crystal & system & theory & remark & result \\
\hline
α-cristobalite SiO2(101) with 4.9 single silanols per nm² & band of the O-H stretch of weakly hydrogen-bonded OH bonded to Si (the higher in wavenumber of 2 such; 2 modes per cell) at the reacting site after the step Sn-O-H* + HfCl4 → Sn-O-HfCl3* + HCl (earlier: SnCl4 binds at O-H and loses Cl as HCl, then H2O replaces the grafted group's Cl with OH, releasing HCl (three times)), 1.6 nm² cell & r2SCAN+rVV10 & the product may have lower forms & ⟨d⟩ of the stretching bonds 0.965 angstrom; Cartesian harmonic force constant k coupling the two atoms along their bond 48.7 eV/Å²; H···O hydrogen bond distance 2.58 angstrom \\
clean Si(001)-2×1 & band of the Ge-H stretch of GeH2 bonded to Ge (one mode per cell) at the reacting site after the step Ge2H6(g) → Ge2H5* + H* (at the two atoms of one dimer (bare Ge and bare Ge)), 2.4 nm² cell & PBEsol & the product may have lower forms & ⟨d⟩ of the stretching bonds 1.550 angstrom \\